First-principles data

formula  space group  case  method  remark  result
wurtzite CoO(0001) with 5.7 bridging OH per nm² (a model of cobalt's native oxide)  -  reaction MoO2Cl2 → MoO2Cl* + Cl* at a full inhibitor layer of acetic acid (bound by AcOH + OH* → C2H3O2* + H2O; 5.7 per nm²), 1.40 nm² cell  optB88-vdW//r2SCAN+rVV10  not checked against measurements; from a constrained structure, not a true saddle; this method nearly closes the oxide's gap  transition-state energy relative to the separated reactants 0.93 eV; TS energy on the inhibited surface relative to that on the uninhibited surface, each at its best site 3.21 eV
beta-Si₃N₄  -  N_Si defect, M_tot = 0 μ_B at q = -1, M_tot = 1 μ_B at q = -2  HSE06  such energies were too low in their lab check  vertical luminescence energy for conduction-band electron capture, initial defect charge -1 1.71 eV; vertical photoionisation energy for electron release from charge state -2 3.88 eV; vertical emission energy for recombination of a valence band hole with the defect in charge state -2 1.89 eV; vertical hole photoionization energy of the defect in charge state -1 4.06 eV
P-doped stepped Ir(211) (one dopant atom on the Ir site 2.2 Å below the surface)  -  -  BEEF-vdW on rescaled rev-vdW-DF2 geometries  the same calculation in rev-vdW-DF2 missed its lab check on pure metals; metastable, as the impurity lies over 1 eV lower away from the site  E_form(P_Ir) with respect to PH₃(g) − 3/2 H₂(g) and solid Ir 0.45 eV; ΔE_seg (this site minus the equivalent site at 4.6 Å depth) -0.72 eV
otherwise H-covered 4H-SiC(000-1) with bilayer steps  -  band of the Si-H stretch of SiH3 bonded to Si (the higher in wavenumber of 2 such; one mode per cell) at the reacting site after the step SiH4(g) → SiH3* + H* (at an atom of a step's edge and the lower terrace's nearest (bare Si and bare C); with very narrow terraces), 2.6 nm² supercell  PBEsol  the product may have lower forms  harmonic vibrational frequency 2125 cm⁻¹
baddeleyite-type HfO₂  -  (Hᵢ + Nᵢ) complex, total magnetic moment 1 μB for q = +3 and 0 μB for q = +2, metastable configuration at q = +2  r2SCAN + one-dimensional multiphonon theory with HSE06 coupling  the pair isn't bound at some charges; the host also self-traps holes; from an extrapolated curve; the repulsion is overstated; such values missed their lab check badly, and real capture can be far faster  direct nonradiative multiphonon hole capture cross section at room temperature, initial charge state +2 7.9e-22 cm²
B2 CdAg  -  -  r2SCAN + spin-orbit coupling  not checked against measurements; the lattice has imaginary phonons at 295 K in one or more functionals  ρ₀λ figure of merit in the constant-mean-free-path approximation 9.09 ×10⁻¹⁶ Ω m²
cubic Rh  Fm3̄m  (111) cleavage through a layer of substitutional Ge on Rh sites, Ge at the cleaved surface after relaxation, Ge areal density 4.0 nm⁻², i.e. 1 per 4 in-plane primitive cells, uncharged cell, interlayer spacing 2.19 Å at the cut  r2SCAN  -  Bader charge on Ge 0.35 e; minimum Ge-Rh distance 2.671 Å; height h_Ge above the highest host surface atom 0.06 Å
hydroxylated (1̄11) face of monoclinic-phase ZrO₂ bearing 4.5 bridging OH groups per square nanometer  -  surface O atom (bonded to Zr, and to Zr of the adsorbate; accepting an H bond from O; 0.3 Å above the adsorbate-free surface's top heavy atom) beside the adsorbed product of the step O-H* + Zr(NEtMe)4 → O-Zr(NEtMe)3* + HNEtMe, adsorbed at a surface density of 0.75 × 10¹⁴ per cm²  PBEsol ΔSCF on r2SCAN+rVV10 geometries  its lab check passed, but had no case like this; the product may have lower forms  O 1s core-level binding energy (CLBE, from the surface's pre-adsorption vacuum level, aligned to one measured peak) 534.51 eV; O 1s chemical shift referenced to the substrate's own O 1s line -0.31 eV
dissociative attachment of a free electron to Hf(CF₃)Cl₃ (gas phase, products Hf(CF₃)Cl₂⁻ and Cl)  -  -  B2GP-PLYP-D3(BJ)//ωB97X-D3(BJ)  not checked against measurements  thermochemical reaction threshold ΔE(0 K) 3.90 eV
amorphous Al₂O₃ film surface with an areal OH density of 7.2/nm²  -  reaction O-H* + SiMe2(nOct)(NMe2) → O-SiMe2(nOct)* + HNMe2 (SiMe2(nOct)(NMe2) = (dimethylamino)dimethyl(octyl)silane), 2.22 nm² slab cell, gas phase at 10 Pa  transition-state theory on r2SCAN+rVV10  this method missed its lab check on sticking probabilities; a lower path may exist; crowded by its periodic images; one patch of a glass that a learned potential made; the slab has a lower form  Arrhenius activation energy of the reaction from the adsorbed state at 250 °C 1.18 eV; log10(ν / s⁻¹) of the reaction out of the adsorbed state at 250 °C 13.1; log k (base 10, k in s⁻¹) for the surface reaction from the adsorbed state at 250 °C 1.7
methylated amorphous SiO2 (a model of SiOCH), with 2.8 Si-CH3 and 1.4 OH per nm²  -  reaction OH* + aniline → NHPh* + H2O, 1.45 nm² cell  r2SCAN+rVV10  one patch of a glass that a learned potential made; the slab may have a lower form  H–O separation at the saddle point for the bond that forms 1.21 Å; Si–N separation at the saddle point for the bond that forms 1.84 Å; N–H separation at the saddle point for the bond that breaks 1.30 Å; Si–O separation at the saddle point for the bond that breaks 1.95 Å; lower bound on the imaginary frequency of the transition state 1103 cm⁻¹
Ti at the coincidence interface of Mo(110) with O-terminated α-quartz SiO2(0001)  -  substituting for Mo 0.9 Å from the interface plane, one solute atom per 1.19 nm², matched at 17:6 surface cells, rotated by 4.7°, SiO2 strained by -0.9% and -4.3%  r2SCAN  not checked against measurements; an idealized interface, with no sites tried inside the SiO2; the partner has distorted  energy change on moving the solute from a substitutional site in bulk Mo to the segregation site -0.88 eV
dissociation of adsorbed Ti(NH)F into adsorbed TiNF and H on the N/Ti-terminated TiN(100) surface  -  -  rev-vdW-DF2  this method missed its lab check; the barrier may be too low, as DFT didn't follow the whole path; the top lies below the separated reactants or products  E_TS − E_IS, with the adsorbed reactant as initial state 1.01 eV
gaseous MoCl4(NEtMe)  -  name: tetrachloro(ethylmethylamido)molybdenum  B2GP-PLYP-D3(BJ)//ωB97X-D3(BJ)  not checked against measurements; spin-contaminated  vertical detachment energy (VDE) of the anion 3.87 eV
the reaction Cu(acac)* → Cu(CH3C(O)CHC(CH2)O)* + H* on Cu(111)  -  acac: acetylacetonate  harmonic transition-state theory on r2SCAN+rVV10//rev-vdW-DF2  the same calculation in rev-vdW-DF2 missed its lab check on barriers  log₁₀ of the forward rate constant k_f (s⁻¹) at 200 °C 2.1; log₁₀ of the forward rate constant k_f (s⁻¹) at 300 °C 3.8; log₁₀ of the forward rate constant k_f (s⁻¹) at 400 °C 5.1; log10 of the site-normalized backward rate constant in s⁻¹ at unit coverages, 300 °C 6.5
disordered RuO2 layer on Ru(0001), with 3.8 OH per nm² (a model of ruthenium's native oxide)  -  reaction Ru(tmm)(CO)3 → Ru(tmm)(CO)2* + CO* (and then CO leaves to the gas; Ru(tmm)(CO)3 = tricarbonyl(trimethylenemethane)ruthenium), 1.57 nm² cell  r2SCAN+rVV10  not checked against measurements; one patch of a glass that a learned potential made  ΔE_rxn (separated reactants → adsorbed products, surface annealed) -0.63 eV; reaction energy between isolated reactants and isolated products, surface annealed 0.74 eV; desorption energy of the gaseous by-product 1.37 eV